Simulation summary

According to r2SCAN-D4//ωB97X-D3(BJ), the gas-phase dissociative electron attachment e⁻ + FeCpMe(CO) → FeCp(CO)⁻ + CH3 (remark: not checked against measurements) has a 0 K thermochemical threshold energy of 1.01 eV. According to r²SCAN, substitutional scandium on the gallium site (Sc_Ga) in cubic GaAs (neutral) has an interatomic separation r(Sc-As) for the 4 As atoms closest to Sc of 2.59 Å and a force constant k of the Sc–As stretch (4 nearest As atoms) of 6.8 eV/Å².